r2SCAN+SOC run on Y₂ScInN₄ (I4/mmm), (100) surface, 9.5 Å thick film (remark: doubtful: it includes the strain energy of another functional's geometry) finished: specific surface energy = 1.0 J m-2
DFT (PBEsol) run on rock-salt BaO, (001) surface, 16.8 Å thick film finished: specific surface energy = 0.4 J m-2
PET-OMat-S (machine-learned potential) run on SrCo2As2 (I4/mmm), (101) surface, 3.7 Å film finished: specific surface energy = 0.9 J m-2
PET-OMat-S (machine-learned potential) run on stolzite (PbWO₄), (001) surface, 9.2 Å thick film finished: specific surface energy = 0.3 J m-2
DFT (PBE) run on Fe₂CoPd (P4/mmm), (110) surface, 5.8 Å thick film finished: specific surface energy = 1.9 J m-2
DFT (PBEsol) run on fcc Cu, (001) surface, 10.7 Å thick film finished: specific surface energy = 1.8 J m-2 [experimental value: Cu (Fm-3m): mean surface energy = 1.78 J/m²]
DFT (PBE) run on ordered Sc₀.₅In₀.₅N (P4/mmm), (110) surface, 6.9 Å thick film finished: specific surface energy = 0.9 J m-2
DFT (PBEsol) run on Ga2InSb3 (P3m1), (11-20) surface, 8.8 Å film finished: specific surface energy = 0.5 J m-2